Calculated properties

Task: estimate the vdW-DF-cx result for the (010) surface plane of tantalum tungsten silicide (TaWSi) (Ima2) (6.0 Å thick).
Answer: density of states within about 0.2 eV of the Fermi energy 0.869 states/eV per atom

Q: What does r2SCAN give for scandium iridium antimonide (Sc$_6$IrSb$_2$) (P31m)?
A: The density of states within about 0.4 eV of the Fermi energy is 1.014 states/eV per atom.

Q: What does r2SCAN give for FeW3 (Fm-3m)?
A: The a is 6.217 Å.

Q: What does PBEsol give for Pd substituting for Sn in chalcopyrite CdSnP2 (I-42d) (1 in 8)?
A: The ΔE$_{sub}$ is 1.22 eV.

Task: estimate the PBEsol result for intermetallic CoNiAl$_6$ (P$\bar{6}$m2).
Answer: density of states within about 0.4 eV of the Fermi energy 0.347 states/eV per atom

Q: What does PBEsol give for rock-salt plutonium monotelluride?
A: The total magnetic moment per atom is 2.90 μB/atom.

Task: estimate the AM05 result for a neutral nickel vacancy (site 1 of 3) in intermetallic TaRhNi$_2$ (Amm2) (relative to the pure elements, supercell of 32 atoms) (remark: doubtful: it includes the strain energy of another functional's geometry).
Answer: energy of formation 2.53 eV

Task: estimate the HLE16 result for the (111) surface plane of scandium chromium hydride (Sc$_2$CrH$_6$) (Fm$\bar{3}$m) (11.2 Å thick).
Answer: IP 3.83 eV

Q: What does WC give for the (10-10) surface of Ni3Sn (P63/mmc) (9.1 Å film)?
A: The workfunction is 4.39 eV.

Task: estimate the r2SCAN result for the (110) surface plane of intermetallic MgYNiCu (F$\bar{4}$3m) (4.6 Å thick).
Answer: surface formation energy 1.03 J/m²

Q: What does HSEsol give for magnesium-site copper in intermetallic Mg$_2$PdZn$_5$ (I4/mmm) (1/8 substitution) (remark: doubtful: the k-mesh, or the interpolation on it, may be too coarse)?
A: The density of states within about 0.4 eV of the Fermi energy is 0.221 states/eV per atom.

Task: estimate the optB88-vdW result for PtNi$_7$Ge$_5$Si$_3$ (Pm).
Answer: density of states within about 0.4 eV of the Fermi energy 0.307 states/eV per atom